Simulation summary

bare W(110), surface W atom (bonded to 10 W, and to C and Al of the adsorbate; 0.1 Å above the adsorbate-free surface's top heavy atom) beside intact adsorbed AlMe2Cl, coverage 0.88 per nm² by RPBE ΔSCF on r2SCAN+rVV10 geometries (remark: its lab check passed, but had no case like this; at best metastable, as a reacted form is lower) -> W 4f7/2 binding energy (referenced to the Fermi level, calibrated to one measured line) 31.31 eV, binding energy offset of the tungsten 4f7/2 photoemission peak from the substrate's own peak -0.08 eV